Crystal, Space group, Case, Theory, Theoretical band gap [eV]
In2Cr2C, No. 194, with the lattice vectors of Mo2In2C, DFT-PBEsol, 0.00